Simulation summary

crystal, symmetry, system, theory, remark, result
rhombohedral lanthanum aluminate, #167, "magnesium-nitrogen pair (Mg_Al–N_O), ground-state structure at each charge state q", HSE06, "rough, as the host's stress is far from linear; not checked against measurements", "d(ET − EV)/dp, +4/+3 level -23 meV/GPa; pressure dependence of the (+4/+3) level depth below EC, d(EC − ET)/dP 13 meV/GPa"
clean (001)-oriented C54 TiSi2 surface, -, "Cl atom (bonded to Si) of intact adsorbed SiH3Cl, at a coverage of 0.64/nm²", RPBE ΔSCF on r²SCAN+rVV10 geometries, "its lab check passed, but had no case like this; the thin slab distorts; the surface is metastable, as it has a lower form; at best metastable, as a reacted form is lower", "EB(Cl 2p3/2) (EF = 0, calibrated to one experimental line) 198.74 eV"
Pca2₁ HfO2 with La on 6.25% and Nb on 6.25% of the cation sites, -, "lattice-matched to the polar phase's (001) plane under 0% biaxial strain, own minimum-energy orientation, cation disorder from a single Hf28La2Nb2O64 SQS", HSE06 on r²SCAN+rVV10 geometries, not checked against measurements, total energy difference with respect to the Pca2_1 ferroelectric film 0.0 meV per formula unit
a-In–Ga–Zn–O with cation ratio In:Ga:Zn = 3:1:1, -, O atom (of those within 4 Å) whose 1s level changes most at an O vacancy (charge 0), HSE06 on r²SCAN geometries, such values missed their lab check; a learned potential made the glass; some sites may ionize in a larger cell; some sites aren't minima in HSE06; some sites include a lasting rearrangement of the glass, "¹⁷O NMR quadrupolar coupling magnitude abs(C_Q), averaged over 31 sites 3.76 MHz; smallest absolute ¹⁷O NQCC (C_Q) of 31 oxygen sites 1.17 MHz; upper end of the range of ¹⁷O C_Q magnitudes across 31 sites 6.80 MHz; 1σ dispersion in the magnitude of C_Q (e²qQ/h) for ¹⁷O over 31 sites 1.61 MHz; ¹⁷O C_Q magnitude (mean of the 3 sites with 2 In and 1 Ga neighbors) 4.80 MHz; average absolute quadrupolar coupling constant C_Q of O-17, 3 sites bonded to 2 In, 1 Ga and 1 Zn 3.36 MHz"
LaCl3(10-10) surface, -, "reaction La* + 3 Cl* + 2 PF3(g) → La vacancy + LaCl3(PF3)2(g) at a top La atom (originally bonded to 8 Cl), 1.96 nm² slab cell", RPBE//r²SCAN+rVV10, not checked against measurements, overall ΔE per removed atom 2.06 eV
theta-alumina, -, "magnesium-nitrogen pair (Mg_Al–N_O), ground-state structure at each charge state q", r2SCAN, the pair may not be bound; not checked against measurements, defect relaxation volume in charge state -1 at EF = E_VBM 7.8 Å3; defect relaxation volume in charge state -1 at EF = E_CBM 0.6 Å3
BH2OC(CF3)(CHC(CF3)(O))(ads) → BHOC(CF3)(CHC(CF3)(O))(ads) + H(ads) on Rh(100), -, -, rev-vdW-DF2, this method missed its lab check, transition-state energy referenced to the vapour-phase reactant -2.54 eV
cubic titanium carbide, #225, "oxygen hopping between interstitial positions, lowest-energy state has O occupying a C site with that C displaced, O2 partial pressure 1 bar, assuming dilute solution and no compound", r²SCAN + harmonic transition-state theory, "not checked against measurements; a lower path may have been missed; beyond the dilute limit, so only a formal value", log10 permeability in atoms/(m·s) at 100 °C -25.5; log10 permeability in atoms/(m·s) at 400 °C -6.4; log10 permeability in atoms/(m·s) at 800 °C 2.5
amorphous Ga-Zn mixed oxide with a molar Ga-to-Zn ratio of 2:1, -, "O atom (bonded to 2 Ga and 2 Zn; to 2 Ga and 1 Zn without the defect; 2.57 Å from the defect) at an O vacancy (charge +2; the missing O was bonded to 2 Ga and 1 Zn; nearest metals Ga at 2.0 Å, Ga at 2.3 Å, Zn at 2.5 Å, Ga at 3.1 Å and Ga at 3.4 Å)", LAK on r²SCAN geometries, "such values missed their lab check; a learned potential made the glass; includes a lasting rearrangement of the glass; the sign means little, as η is near 1", ¹⁷O quadrupole coupling constant (C_Q) 2.82 MHz
amorphous In-Ga-Zn oxide (In:Ga:Zn = 3:1:2), -, "O atom (bonded to 2 In, 1 Ga and 1 Zn; 3.41 Å from the defect) at two interstitial H from a split H2 (charge 0; as one H on metal and a hydroxyl; the metals nearest to either H are Zn at 1.6 Å, Zn at 1.9 Å, Ga at 2.3 Å, Zn at 2.5 Å and In at 2.7 Å)", r2SCAN, such values missed their lab check; a learned potential made the glass; includes a lasting rearrangement of the glass, ¹⁷O quadrupole coupling constant (C_Q) 3.22 MHz; asymmetry parameter η of the electric field gradient tensor 0.84
bixbyite scandium oxide, -, "potassium replacing scandium (K_Sc), 8a site, CN = 6 (O), d_avg = 2.12 Å", r2SCAN, -, number of unpaired electrons in the -1 charge state 1; number of unpaired electrons in the -2 charge state 0.0
non-crystalline InGaZnO4 bearing 6.9 surface OH groups per nm², -, "reaction O-H* + SiH2Cl2 → O-SiH2Cl* + HCl (first ligand exchange), A_cell = 1.16 nm²", HSE06-D3(BJ)//r²SCAN+rVV10, one patch of a glass that a learned potential made, computed thin-slab band gap with surface states for the starting surface 3.01 eV; position of the slab's highest filled level on the vacuum scale prior to the reaction step -6.69 eV; vacuum-referenced LUMO level of the slab prior to the reaction -3.68 eV; computed energy gap of the reacted thin slab including surface states once any gaseous product has left 2.95 eV; post-reaction HOMO level of the slab relative to E_vac (any gaseous by-product removed) -6.75 eV; slab LUMO energy relative to vacuum after the reaction step (any gaseous product removed) -3.80 eV
bare zinc-blende ZnS(110), -, "Cl atom (bonded to Hf, and to Zn of the surface; one of 2 alike) of intact adsorbed HfCl4, at a coverage of 0.82/nm²", PBEsol ΔSCF on r²SCAN+rVV10 geometries, "its lab check passed, but had no case like this", "Cl 2p3/2 BE (vs. E_vac of the adsorbate-free surface, one-point calibration to experiment) 204.34 eV"
a-In–Ga–Zn–O with cation ratio In:Ga:Zn = 1:4:1, -, "O atom (neighbours Ga at 1.81 Å (which has 4 O), In at 2.08 Å (5 O), In at 2.15 Å (6 O); 2.93 Å from the defect) at an O vacancy holding one H (charge -1; as H on metal; the missing O was bonded to 1 In, 2 Ga and 1 Zn; nearest metals Zn at 2.1 Å, In at 2.2 Å, Ga at 2.2 Å, Ga at 2.8 Å and Zn at 3.1 Å)", r²SCAN ΔSCF, "not checked against measurements; a learned potential made the glass; it may ionize in a larger cell; metals trap two of the electrons, and in HSE06 such forms are almost never as stable as charge +1; without the cell's charged background, about 0.2 eV higher per unit of positive charge", core-electron binding energy shift ΔCEBE of O 1s from the O mean in the defect-free film -0.88 eV
zinc blende AlN co-doped with 8.33% Li and 8.33% Ta on the cation sites, -, "no applied stress, one SQS realization with cell contents Al40Li4Ta4N48", r²SCAN+rVV10, not checked against measurements, "energy difference from the wurtzite phase, E − E_wurtzite 12.7 meV per formula unit"
aqueous Si-O scission with F⁻ as the etching species (Si(OH)2F-OSi(OH)3 cluster for SiO2), -, "+1 explicit H2O, [etchant] = 1 M, associative route", PBE0-D3(BJ)/SMD//B3LYP-D4, this method missed its lab check; with so few waters the barrier may be far off, "Gibbs energy of activation at 25 °C taken as the largest increase from the reactants or any preceding minimum 65.4 kJ mol⁻¹; log₁₀(k_TST/s⁻¹) per bond (25 °C, [etchant] = 1 M) 1.3"
aluminum vacancy near the Al2O3/Al0.25Ga0.75N(0001) interface, -, "6.0 Å into Al0.25Ga0.75N from interface 1, Ga-polarity (0001) face of Al0.25Ga0.75N touching Al2O3, 4 bonds to N", HSE06, one site in one model; this method missed its lab check, "effective correlation energy U (negative for negative-U behavior), charge state -1 0.47 eV; effective correlation energy U (negative for negative-U behavior), charge state -2 0.43 eV"
4H-silicon carbide, -, "germanium-magnesium pair (Ge_Si–Mg_Si), Si(h) and Si(k) sites, total magnetization 3 μ_B (q = +1) and 2 μ_B (q = 0)", HSE06, the pair isn't bound at some charges; such values missed their lab check, photoluminescence linewidth at 0 K for recombination of a conduction-band electron with the defect in charge state +1 0.33 eV
amorphous Ga-Zn mixed oxide with a molar Ga-to-Zn ratio of 5:1, -, "Ga atom (bonded to 5 O; 2.77 Å from the defect) at an O vacancy holding two H (charge +2; as one H on metal and a hydroxyl; the missing O was bonded to 3 Ga; nearest metals Ga at 1.8 Å, Ga at 1.8 Å, Ga at 2.5 Å, Ga at 3.3 Å and Ga at 3.4 Å)", r2SCAN, such values missed their lab check; a learned potential made the glass, nuclear quadrupole coupling constant C_Q of ⁷¹Ga 22.4 MHz; asymmetry parameter η of the electric field gradient tensor 0.65
H interstitial near the Al2O3–Si(001) interface, -, "0.5 Å into the amorphous Al2O3 from interface 1, the upper (001) face of Si against Al2O3, bonded to 1 O at charge +1, bonded to 1 Al at charge -1", HISS, one site in one model; a metastable level in HSE06; its rebonding leaves an atom further out short of a bond; its depth differs with its charge; the same calculation in HSE06 missed its lab check, "ε(+1/0) − E_VBM, Si 1.31 eV"
YAG (Y3Al5O12), Ia-3d, interstitial Ni, r²SCAN with HSE06 band edges, a lower state may be missing; less sure for a partly filled d or f shell; the host's gap may be too narrow, trap level Et − Ev (2+/+) 3.11 eV; trap depth Ec − Et (2+/+) 3.14 eV; trap level Et − Ev (+/0) 4.14 eV; trap depth Ec − Et (+/0) 2.11 eV
amorphous In-Zn mixed oxide with a molar In-to-Zn ratio of 2:1, -, "Zn atom (bonded to 4 O; 3.53 Å from the defect) at an O vacancy holding one H (charge +1; as H on metal; the missing O was bonded to 3 In; nearest metals In at 1.7 Å, In at 2.0 Å, In at 3.3 Å, Zn at 3.5 Å and In at 3.6 Å)", r2SCAN, such values missed their lab check; a learned potential made the glass; includes a lasting rearrangement of the glass, ⁶⁷Zn quadrupole coupling constant (C_Q) 6.9 MHz; asymmetry parameter η of the electric field gradient tensor 0.69
cubic ScAl, #221, "vacancy-mediated silicon diffusion, from substitutional Si on the Sc sublattice plus an Sc vacancy, the most stable pair having Si on an Al site", r2SCAN, "not checked against measurements; the whole cell distorts, so it may depend on the cell's size; activation energies built on it missed their lab check", "activation energy for migration in three dimensions 1.39 eV; peak energy of the highest impurity–vacancy exchange step, measured from the most strongly bound impurity–vacancy pair 1.39 eV"
bond cleavage in H2O* to yield OH* and H* on Mo(110) with an acetylacetonate adlayer of 2.3 ligands nm⁻², -, "1.75 nm² cell, acac: acetylacetonate", rev-vdW-DF2, "this method missed its lab check on clean surfaces' barriers; the layer rearranges into a lower form than its reference; the layer has a lower arrangement that the search missed; the barrier may be too high, as the path starts above the reactants' lowest state", reverse reaction barrier with respect to separately adsorbed products 1.76 eV